DFT results

1. monoclinic Be₃ZnSeTe₃ (Pm), (100) plane strained biaxially by +2%, remaining dimensions unchanged: HSE06 lowest optical phonon at the zone centre (negative if imaginary) 59.60 cm⁻¹
2. LaSnP2 (P4/mmm): PBEsol bulk modulus 73 GPa
3. tetragonal Zn₄As₂IBr (I4̄): r²SCAN static dielectric constant 15.8
4. chalcopyrite BeGeN₂, +0.8% (100) biaxial strain: r²SCAN volume 9.3 Å³/atom
5. Rb2PbZnF6 (Fm-3m), at 5 GPa: r²SCAN lattice constant a 8.663 Å, density 5.696 g/cm³, mean distance to the nearest neighbour 2.238 Å, shortest distance from Rb to its first shell of neighbours 3.068 Å, longest distance from Rb to its first shell of neighbours 3.068 Å, change in volume -6.644 %
6. tetragonal Fr₂MnI₄Cl₂ (I4/mmm): MGGAC net magnetic moment 0.36 μB/atom
7. VMo (Pm-3m): LDA longitudinal speed of sound in a polycrystal 6.424 km/s, transverse speed of sound in a polycrystal 3.043 km/s, elastic Debye temperature 426.4 K
8. SrB2Te4 (Cccm): TASK (remark: doubtful) hole mass (harmonic mean over directions) 0.464 m_e